M-phase (P21/c) ZrO2 (001) film with 6 layers of metal ions and vacuum on both sides, 2×1 cell, bare, doped with 1 N for O and 1 F for O per 54 Å² cell, dopants in the middle layers
functional: r2SCAN+rVV10
remark: not checked against measurements
mean number of cations bound to F: 3
mean bond length of F: 2.240 Å
mean Bader charge of F: -0.81 e
mean number of cations bound to N: 4
mean bond length of N: 2.170 Å
mean Bader charge of N: -1.69 e